{"formula": "HfO2", "sg": "Pca21", "case": "N on O's site next to N on O's site, charge +3, spin 1/2, on the O site with 3 Hf at a mean 2.10 Å and the O site with 4 Hf at a mean 2.18 Å, about C1 symmetry, nucleus: O with 3 Hf at 2.02 to 2.10 Å, 2.87 Å from the atom with the most spin", "xc": "DD-PBE0 on HSE06 geometries", "remark": "the electron may be partly the host's own; the sign means little, as η is near 1", "CQ(¹⁷O) [MHz]": 1.01}
{"formula": "α-aluminum oxide", "sg": "R3̄c", "case": "gallium dopant on an aluminum site paired with a missing aluminum atom (Ga_{Al}–v_{Al}), charge 0, spin 3/2, about C1 symmetry, nucleus: O with 4 Al at 1.86 to 2.07 Å, 4.82 Å from the atom with the most spin", "xc": "r²SCAN on HSE06 geometries", "remark": "a state with opposed spins is lower; the ground state is unsure", "CQ(¹⁷O) [MHz]": 3.31, "spin-up minus spin-down electron count in the atom's Voronoi cell [electrons]": 0.145}
{"formula": "monoclinic ZrO2", "sg": "P21/c", "case": "Ru on Zr's site, charge +1, spin 3/2, about C1 symmetry, nucleus: O with 1 Ru at 1.91 Å and 2 Zr at 2.26 to 2.27 Å, 1.91 Å from the atom with the most spin", "xc": "r²SCAN on HSE06 geometries", "CQ(¹⁷O) [MHz]": -4.86, "spin-up minus spin-down electron count in the atom's Voronoi cell [electrons]": 0.229}